First-principles data

the insertion of AlCl into H3C-SiH3 | CCSD(T) at the basis limit | ΔE‡ for insertion: 178.34 kJ mol⁻¹ | ΔrE: -68.95 kJ mol⁻¹ | singlet–triplet separation of the inserting reagent: 290.86 kJ mol⁻¹
the insertion of Al(OH) into H3C-SiH3 | CCSD(T) at the basis limit | ΔE‡ for insertion: 176.84 kJ mol⁻¹ | ΔrE: -68.50 kJ mol⁻¹ | singlet–triplet separation of the inserting reagent: 295.92 kJ mol⁻¹
SnHF insertion into H₃Si-AsH₂ | ωB97M-V (PySCF) | ΔE‡ for insertion: 89.03 kJ mol⁻¹
H₃Si–Cl bond insertion by BF | MP2 (PySCF) | ΔE‡ for insertion: 52.99 kJ mol⁻¹
the insertion of SiF2 into H3Si-OH | CCSD(T) at the basis limit | ΔE‡ for insertion: 26.40 kJ mol⁻¹ | ΔrE: -163.70 kJ mol⁻¹